Computed values

one-shot HSE06 on r²SCAN+rVV10 orbitals and geometries predicts that a free-standing (101) film of 6 cation layers cut from tetragonal (P42/nmc) ZrO2 (indexed on a 3.6 × 3.6 × 5.2 Å cell, bare, doped with 2 Sc for Zr and 1 O vacancy per 45 Å² cell, dopants in the second cation layer) (remark: not checked against measurements; the doped film is only metastable) has a Sc incorporation energy from bixbyite Sc$_2$O$_3$ with monoclinic ZrO$_2$ formed of -0.050 eV per Sc.
PBEsol on r²SCAN+rVV10 geometries predicts that a free-standing HfO$_2$ slab (parent phase: monoclinic P21/c, orientation: ($\bar{1}$11), cation layers: 6) (bare slab, 2 Sc_Hf + 1 V_O per 44 Å² cell, Sc in the 2nd cation layer) (remark: not checked against measurements; includes a move of the O vacancy to the surface) has a Sc incorporation energy from bixbyite Sc$_2$O$_3$ with monoclinic HfO$_2$ formed of 0.438 eV per Sc and a Δ(E$_{vac}$,near − E$_{vac}$,far) on doping (faces near to and far from the dopants) of -0.66 eV.
r²SCAN on r²SCAN+rVV10 geometries predicts that a free-standing (101) film of 6 cation layers cut from tetragonal (P42/nmc) Hf0.5Zr0.5O2 (indexed on a 3.6 × 3.6 × 5.2 Å cell, Hf and Zr in alternate planes, bare, doped with 2 Sc for Hf and 1 O vacancy per 45 Å² cell, dopants in the outermost cation layer) (remark: not checked against measurements; the doped film is only metastable) has a Sc incorporation energy from bixbyite Sc$_2$O$_3$ with monoclinic HfO$_2$ formed of -0.163 eV per Sc and a Δ(E$_{vac}$,near − E$_{vac}$,far) on doping (faces near to and far from the dopants) of -0.22 eV.